{"compound": "Mg2NbPd3", "space_group": "P4/mmm", "method": "DFT (PBEsol)", "elastic modulus C33 [GPa]": 168.3, "elastic modulus C44 [GPa]": 85.57, "direction-averaged Drude plasma frequency [eV]": 5.279, "intraband plasma energy for polarisation parallel to the basal plane [eV]": 5.229, "Drude plasma frequency for light polarized along c [eV]": 5.377, "direction-averaged ρλ [10⁻¹⁶ Ω m²]": 11.61}
{"compound": "CdBeSi2P4", "space_group": "No. 82", "method": "GLLB-SC", "calculated smallest valence-to-conduction band gap at the same k-point [eV]": 2.389}